Computed values

crystal, system, theory, remark, result
a-HfO2 slab with 6.7 surface OH per nm², "reaction O-H* + MoCl5 → O-MoCl4* + HCl at a full inhibitor layer of acetic acid (bound by AcOH + OH* → C2H3O2* + H2O; 6.7 per nm²), less one molecule per cell,, supercell area of 1.19 nm²", optB88-vdW//r2SCAN+rVV10, "not checked against measurements; a surface atom is drawn up, over an unknown barrier; one patch of a glass that a learned potential made; other bonds change too", "reaction energy to the adsorbed products, relative to the separated reactants -1.57 eV; ΔE, separated reactants → separated products -1.09 eV"
*MoO(NH)Cl4 → *MoOCl4 + *NH on β-Mo2N(001) (Mo/N-terminated), -, optB88-vdW//rev-vdW-DF2, this method puts whole depositions too far uphill, "energy change of the surface reaction, each species adsorbed on its own -2.17 eV"